With r²SCAN with half a core hole, we obtain for an O atom (of a hydroxyl; neighbours Zn at 1.96 Å (which has 4 O), Zn at 2.10 Å (5 O), Zn at 2.13 Å (4 O); H at 0.981 Å; 0.98 Å from the defect) at interstitial H (charge +1; as a hydroxyl; nearest metals Zn at 2.5 Å, Zn at 2.5 Å, Zn at 2.6 Å, Zn at 2.6 Å and Zn at 2.6 Å) in amorphous In-Zn-O with In:Zn = 1:3 (remark: such values missed their lab check; a learned potential made the glass; includes a lasting rearrangement of the glass) a chemical shift of the O K absorption edge onset vs. the same atom with the defect absent of 2.25 eV and an O K-edge XAS centroid shift vs. the same atom in the defect-free structure of 1.37 eV. Calculations on dissociative electron attachment to gas-phase SnHCl3 yielding H⁻ and SnCl3 with r²SCAN-D4//ωB97X-D3(BJ) (remark: not checked against measurements) yield a thermochemical threshold at 0 K of 2.10 eV. With r²SCAN with HSE06 band edges, we obtain for Er on Zn's site in ZnInGaO4 [R3m] (remark: a further charge may be stable; this method missed its lab check) a most positive stable charge of 1 e and a lowest value of q among the stable charge states of 0.00 e. With r²SCAN-D4/SMD//B3LYP-D4 with 12 explicit outer waters, we obtain for the aqueous complexation reaction [RuO(H2O)5]2+ + HF = [RuF(OH)(H2O)4]2+ + H2O (remark: not checked against measurements, and ωB97M-V/SMD's mean absolute error on binding constants is 1.8 log units) a log Keq at 25 °C of 0.1.